First-principles data

At the DFT (LDA) level, the (11-20) surface plane of ZrNiGe (P6_3mc, hexagonal) (8.1 Å thick layer) shows an electronic density of states near the Fermi level (within about 0.2 eV) of 0.600 states/eV per atom.
At the GAM level, HfTi5Ni4Zn2 (I4/mmm, tetragonal) (remark: doubtful: it includes the strain energy of another functional's geometry) shows a ΔE_mix vs. P4/mmm Ti3Ni2Zn and P4/mmm Hf3Ni2Zn of -0.946 meV/atom.
At the DFT-PBEsol level, the (001) surface plane of InAl8 (I4/mmm, tetragonal) (4.0 Å thick layer) shows a work function φ of 4.37 eV.
At the MACE-MPA-0 (machine-learned potential) level, the (10-10) surface plane of NbFe3Ga2 (P-3m1, trigonal) (7.1 Å thick layer) shows an E_surf of 1.97 J m⁻².
According to hybrid DFT (HSE06), the neutral point defect In_Ga (site 1 of 3) in In3Ga3Al2As8 (R3m, rhombohedral) (64-site supercell) has a calculated width of the largest electronic gap close to EF of 0.805 eV and a calculated energy of the lowest unoccupied state relative to the highest occupied state of 0.805 eV.
At the hybrid DFT (HSE06) level, Pb substituting for Ga in InGaAsSb (P-4m2) (12.5% Pb) shows a calculated energy of the lowest unoccupied state relative to the highest occupied state of 0.000 eV.
At the MACE-MPA-0+D3(BJ) (machine-learned potential) level, the (100) surface plane of PbCdZn2Se4 (I-4, tetragonal) (15.3 Å thick layer) shows an E_surf of 0.40 J m⁻².
At the DFT-PBEsol level, a film, in (100) orientation, of lanthanum cobalt oxyphosphide (LaCoPO) (roughly 10 angstroms thick) shows a magnetic moment of 0.00 Bohr magnetons per atom.
At the DFT (LDA) level, the neutral point defect Al_Sb (site 5 of 7) in In2Ga3Al2Sb7 (Imm2, orthorhombic) (28-site supercell) (remark: doubtful) shows a total spin magnetic moment of the cell of 0.253 Bohr magnetons and a maximum spin magnetic moment on a single atom of 0.058 Bohr magnetons.
At the optB88-vdW level, the point defect Bi_Mo in W2MoTe6 (P-6m2, hexagonal) (1/4 substitution) (remark: doubtful: it includes the strain energy of another functional's geometry) shows a substitution energy E_sub of 3.52 eV.
According to r²SCAN+SOC, the (100) surface plane of TiTa2Nb2 (C2/m, monoclinic) (6.7 Å thick layer) has an E_surf of 2.90 J m⁻².
According to HISS, SrRuSi3 (I4mm, tetragonal) has an electronic density of states near the Fermi level (within about 0.4 eV) of 0.391 states/eV per atom.
At the PBEsol+DMFT level, a neutral Hf-on-V antisite in Hf2VS4Se2 (P-3m1) (36-atom cell) shows a maximum dynamically screened moment of a d shell in the paramagnetic state of 0.967 Bohr magnetons and a largest instantaneous d-shell magnetic moment of 1.981 Bohr magnetons.
At the BEEF-vdW level, the neutral point defect Ag_Sn (site 1 of 3) in Sr2Ag3AlSn4 (P-4m2, tetragonal) (30-site supercell) shows an electronic density of states near the Fermi level (within about 0.4 eV) of 0.313 states/eV per atom.
At the mBEEF level, RaIrPtSe5O (P1, triclinic) shows a calculated bandgap of 0.00 eV.
According to hybrid DFT (HSE06), the (100) surface plane of RbLiCl2 (P4/nmm, tetragonal) (4.7 Å thick layer) has a calculated bandgap of 6.17 eV.